DFT results

We ran GGA-PBEsol on Ru4AlSi3 (Im-3m) and found that its G-modulus is 126 GPa and its modulus of elasticity is 326 GPa.

When orthorhombic NaAgSnTe2 (sodium silver tin telluride) (Pnma) is calculated with r2SCAN+rVV10, the volume is 28.8 A^3/atom.

We ran r2SCAN+rVV10 on the (0 0 1) face of monoclinic CuGaSe2 (copper gallium selenide) (P2/m) and found that its E_vac − E_VBM is 5.08 eV.

When triclinic GdBi30CrSe40S8 (P1) is calculated with HSE06 hybrid DFT, the calculated Eg is 1.38 eV.

We ran HSE06 hybrid DFT on cubic AcP (actinium phosphide) (Fm-3m) and found that its volume is 31.1 A^3/atom.

When Ga14RhSiN16 (Cm) is calculated with r2SCAN meta-GGA, the enthalpy of formation is -0.56 eV atom⁻¹.

We ran r2SCAN meta-GGA on the (001) surface of LiYSnWO6 (P21) and found that its E_vac − E_VBM is 5.18 eV.

We ran r2SCAN+rVV10 on orthorhombic LaAlTe (lanthanum aluminum telluride) (Cmcm) and found that its G-modulus is 31 GPa and its modulus of elasticity is 76 GPa.